* Al2PAs [P3m1, trigonal], -2% uniaxial strain along [0001]: DFT (PBEsol) static dielectric constant 11
* Sc2GaN3 [P3m1, trigonal]: DFT (PBE) static dielectric constant 14